## ordered K₀.₅Na₂.₅Bi (P4/mmm)
derived from the RPA on formation and cohesion (on PBEsol's orbitals) results
formation energy per sodium atom in the random phase approximation: -0.76 eV